Compound & Symmetry & Case & Method & Remark & Result \\
\hline
the aqueous cleavage of the Si-O bond of SiF3-OSiH3 (a cluster model of SiO2) by HF & - & 1 further explicit water, etchant at 1 mol/L, associative path & DLPNO-CCSD(T)/CBS//B3LYP-D4 plus ωB97M-V/SMD solvation & this method missed its lab check; no saddle was found, so a constrained structure stands in for it & Gibbs energy of the third transition state relative to the separated reactants (Si-O breaks, 25 °C) 35.2 kJ/mol \\
step Ir(CH2CHCH2)(CO)3* + O* → Ir(CH2CHCH2)(CO)2* + CO2* on Ir(211) with a preadsorbed O coverage of 7.7 nm⁻² & - & 1.82 nm² cell & rev-vdW-DF2 & this method missed its lab check on clean surfaces' barriers; the barrier may be too high, as the path starts above the reactants' lowest state; a lower path, on which other bonds change too, may exist; the clean surface's cell may differ in width & energy of the transition state less that on the clean surface, both relative to the gas 3.36 eV \\
amorphous InGaO_x (In/Ga = 1/1) & - & Ga atom (bonded to 4 O; 2.88 Å from the defect) at an O vacancy with one H 3.3 Å away (charge -1; as H on metal; the missing O was bonded to 1 In and 2 Ga; the metals nearest to the vacant site are In at 1.5 Å, Ga at 1.7 Å, Ga at 2.7 Å, Ga at 3.5 Å and In at 3.7 Å) & DFT (r2SCAN) & not checked against measurements; a learned potential made the glass; metals trap two of the electrons, and in HSE06 such forms are almost never as stable as charge +1; without the cell's charged background, about 0.2 eV higher per unit of positive charge; with the core hole its sign may differ & initial-state Ga 1s binding-energy shift (relative to its element's mean in the defect-free film) 0.10 eV; initial-state Ga 1s binding-energy shift (relative to the same atom without the defect) -0.04 eV \\
clean RuAl(110) & - & ordered monolayer of the alkyne C20H38 (R-C≡CH → RCC* + ½ H2, R = octadecyl), 3.99 molecules per nm², 1 per cell & r2SCAN+rVV10 on rev-vdW-DF2 geometries & this kind of calculation missed its lab check; r2SCAN+rVV10's magnetism here may be an artefact; such changes were mostly too negative & change in work function on coating -0.76 eV \\
CH adsorbed on the mixed aluminum/cobalt-terminated (110) face of CoAl already covered with 3.3 Al(CH3) species per square nanometer & - & 0.91 nm² cell & r2SCAN+rVV10//rev-vdW-DF2 & the same calculation in rev-vdW-DF2 missed its lab check on clean surfaces; the slab's lower magnetic state isn't used & formation energy (against CH4(g) and H2(g)) 0.88 eV; change in adsorption energy from the clean surface (positive if weaker) -0.02 eV \\
CoSi2 & Fm-3m & Hf on Si's site & optB86b-vdW on r2SCAN geometries & not checked against measurements & solution energy (against bulk Hf and bulk Si) 0.51 eV \\
Ni2Si & Pnma & Mg on Ni's site, the lowest of the inequivalent sites, rich limits set by the pure elements or spontaneous vacancies, ignoring other compounds & DFT (r2SCAN) & not checked against measurements & solution energy (Ni-rich, Mg from bulk Mg) 1.21 eV; solution energy (Si-rich, Mg from bulk Mg) 0.42 eV \\
A-type La2O3 & - & N(O), net spin 2 μB at charge +3 and 1 μB at charge +2 & DFT (r2SCAN) & one charge is never the lowest (negative U); the host also self-traps holes; such barriers missed their lab check, and real ones can be far lower & classical capture barrier from the configuration-coordinate curves (hole capture at charge +2) 0.01 eV; Marcus capture barrier (hole capture at charge +2) 0.01 eV \\
m-Hf0.5Zr0.5O2 (-111) slab in vacuum (P21/c, 6 cation layers) & - & Hf and Zr in alternate planes, 2×1 cell, bare, doped with 1 Si for Hf per 88 Å² cell, dopants in the second cation layer & PBEsol on r2SCAN+rVV10 geometries & the same calculation in r2SCAN+rVV10 missed its lab check & segregation energy from the film's middle (negative if favorable) -0.021 eV per Si \\
regular Si–Si bond with a single additional F atom, near the SiO2/unstrained Si0.5Ge0.5(001) interface & - & 0.7 Å into the Si0.5Ge0.5 from interface 2 & hybrid DFT (HSE06) & one site in one model; the passivant doesn't stay bonded at the defect; not checked against measurements & binding energy (positive if bound) relative to interstitial F 8.8 Å into the Si0.5Ge0.5 (Fermi level at mid-gap of Si0.5Ge0.5) 1.00 eV; binding energy (positive if bound) relative to interstitial F 8.8 Å into the Si0.5Ge0.5 (Fermi level at the CBM of Si0.5Ge0.5) 1.04 eV \\
(110)-oriented germanium in which every top surface atom carries one H atom & - & etch step (*Ge)(*GeH)2GeCl + H2O(g) → (*Ge)(*GeH)GeCl(OH) + *GeH2 (H2O breaking the Ge-Ge chain bond), 1.36 nm² cell & r2SCAN+rVV10 & - & Ge-O distance at the transition state (a bond that the reaction forms) 1.93 Å; Ge-H distance at the transition state (a bond that the reaction forms) 1.77 Å; O-H distance at the transition state (a bond that the reaction breaks) 1.19 Å; Ge-Ge distance at the transition state (a bond that the reaction breaks) 3.50 Å; lower bound on the transition state's imaginary frequency 714 cm-1 \\
bare β-Ga2O3(010) & - & Si atom (in C4H12NSi; bonded to N and 2 C, and to O of the surface) of reacted SiMe2(NMe2)2 (split into C4H12NSi (on Ga and O) and C2H6N (on Ga)), coverage 0.73 per nm² & HSE06 ΔSCF on r2SCAN+rVV10 geometries & not checked against measurements; the surface is metastable, as it has a lower form; other products may be lower & core-level Si 2p3/2 binding-energy shift (relative to Si bonded to 2 N and 2 C in gaseous SiMe2(NMe2)2) 1.78 eV \\